{"compound": "MoP₂", "space_group": "Cmc2₁", "system": "gold at the molybdenum position, substituted fraction x = 1/12", "method": "r²SCAN+SOC", "D(E) averaged from about 0.4 eV below to about 0.4 eV above E_F [states/eV per atom]": 0.209}